First-principles data

According to WC, MnHfBr6 (space group R-3, #148) has a magnetization M of 0.62 μB per atom. According to WC, FeCoSn4 (space group I422, #97) has a magnetization M of 0.16 μB per atom. According to r²SCAN, Co5Ge (space group P2/m, #10) has a magnetization M of 1.41 μB per atom. At the PBEsol0 level, InMnGaF6 (space group P312, #149) (-3% biaxial strain parallel to (0001)) shows a magnetization M of 0.56 μB per atom. At the rSCAN level, HfNiRhIn (space group F-43m, #216) (lattice parameters set to HfRuRhIn values) shows a magnetization M of 0.00 μB per atom. According to PBEsol, NaMnCl3 (space group R-3, #148) has a magnetization M of 1.00 μB per atom. According to HISS, Mn3Si (space group Fm-3m) has a magnetization M of 3.11 μB per atom. According to LDA, CsCl-type MnRh (remark: not the ground state) has a magnetization M of 0.00 μB per atom. At the PBEsol+SOC level, Sr2AlFeO6 (space group Fm-3m, #225) (remark: not the ground state) shows a magnetization M of 0.30 μB per atom. According to r²SCAN+D3(BJ), TiReS3Se (space group P3m1, #156) has a magnetization M of 0.12 μB per atom. At the r²SCAN level, AgNi2AlO4 (space group I-42m, #121) (-1.2% biaxial strain parallel to (110)) shows a magnetization M of 0.50 μB per atom. At the PBEsol level, NiPd3Ag (space group C2/c) (remark: doubtful: it relaxed to a cell whose proportions differ from the given one's by over 8%) shows a magnetization M of 0.30 μB per atom. According to HSE06, CrCuTe4 (space group P2/m) has a magnetization M of 0.51 μB per atom. At the PBEsol level, Y5Co4Cu (space group P4/mmm, #123) shows a magnetization M of 0.12 μB per atom. According to PBEsol+SOC, AlB2-type MnB2 (space group P6/mmm) (+3.38% shear strain between [0001] and [11-20]) has a magnetization M of 0.00 μB per atom. Measurements on unstrained MnB2 (AlB2 type, P6/mmm) find a saturation moment per atom of 0.0633 μB. According to SCAN, FeGa (space group Pm-3m, #221) (lattice parameters set to FeAl values) has a magnetization M of 0.99 μB per atom.